Simulation summary

Al5 In1 Sc6 (C2/m, #12) by SCAN → average DOS within approximately ±0.4 eV of the Fermi level 0.503 states/eV per atom
Ca2 O4 Pt1 (100) surface (Pbam, #55), 14.3 Å thick film by r2SCAN → ionization energy 4.36 eV
As1 La3 Mg6 P8 Zn3 (P321, #150), two solute atoms far from each other by PBEsol (remark: doubtful: the cell, or its vacuum, may be too small for this result) → pair interaction energy (negative = attractive) -0.005 eV
wakefieldite (YVO4), Dy-on-Y substitution, site fraction 1/6 by r2SCAN (remark: doubtful: it includes the strain energy of another functional's geometry) → ΔE_sub 0.42 eV
In2 S1 Sc2 (R-3m, #166) by PBEsol → wavenumber of the lowest-lying optical phonon at the Brillouin zone centre (negative if imaginary) 47.17 cm^-1
LaTeSe2O (P4/nmm), (100) surface, 6.2 Å film by PBEsol → surface energy 0.63 J m-2
Ni3 Pt4 Ta2, thin film exposing the (001) face, roughly 8 angstroms thick, using the ordered phase's crystallographic axes, outermost nickel atoms replaced by palladium by PBEsol+SOC → average DOS within approximately ±0.2 eV of the Fermi level 0.850 states/eV per atom
Cu13 Pt2 (100) surface (P-1, #2), 10.6 Å thick film by r2SCAN+SOC → average DOS within approximately ±0.2 eV of the Fermi level 0.353 states/eV per atom
C3 Ta2 Ti2 (C2/m, #12) by r2SCAN+SOC → average DOS within approximately ±0.2 eV of the Fermi level 0.298 states/eV per atom
Cu4 Ge3 Sn1 Sr2 (P-4m2, #115) by LDA → average DOS within approximately ±0.4 eV of the Fermi level 0.402 states/eV per atom
Ga2 S4 Se1 (I4/m, #87) by PET-MAD-S 1.6 (machine-learned potential) → isotropic shear modulus μ (Hill approximation) 25.47 GPa, E_Hill 58.35 GPa, elastic stiffness c11 62.64 GPa, elastic stiffness c12 -10.09 GPa, elastic stiffness c13 14.22 GPa, elastic stiffness c33 107.7 GPa
LaMnRhGe2 (I-4m2) by PBEsol → average DOS within approximately ±0.4 eV of the Fermi level 0.692 states/eV per atom, maximum local spin moment 2.669 μB
C1 Fe3 Mg1 (R-3m, #166), P-on-C substitution, site fraction 1/7 by PBEsol+DMFT → largest long-lived d-shell local moment in the paramagnetic state 1.106 μB, max. instantaneous d moment 1.984 μB
Mo2 Ta5, thin film exposing the (001) face, approximately 14 Å thick, {310} in cubic notation, with hafnium replacing the outermost tantalum by PBEsol → avg. NN distance r_NN 2.718 Å, geometric thickness (center to center of the outermost atoms) 13.27 Å, minimum distance d_min from a substitution site to any atom in the rest of the slab 2.690 Å
Ge7 Se8 Sn1 (Pm, #6), neutral Se vacancy defect (site 8 of 8), 32-atom supercell, referenced to the pure elements by PET-MAD-S 1.6 (machine-learned potential) (remark: doubtful: it includes the strain energy of another functional's geometry) → ΔE_f 2.68 eV
Pd6 Si1 Sn2 (10-10) surface (P-62m, #189), 18.0 Å thick film by HSE06 (remark: doubtful: it includes the strain energy of another functional's geometry) → surface energy 1.33 J m-2